First-principles data

N dangling bond (back-bonded to two Si) near the nitrided SiO$_{2}$/Si(001) interface, 1.9 Å into the amorphous SiO2 from interface 2, total charge -1, reaction: N-H → bare N + H in a nearby bond; DFT-r2SCAN (remark: one path at one site in one model; the products have a lower arrangement; not checked against measurements); energy of the final state relative to the neutral passivated site alone and an electron at the conduction edge of Si 3.26 eV